Computed values

Compound  Space group  Method  ρ<sub>calc</sub> [g/cm^3]  Cohesion energy [eV per atom]  Total DOS at the Fermi energy [per eV per atom]
Ir<sub>8</sub>Pd<sub>3</sub>Hg<sub>3</sub>CdGa<sub>9</sub>  Pmm2  r²SCAN  14.41  4.45  0.312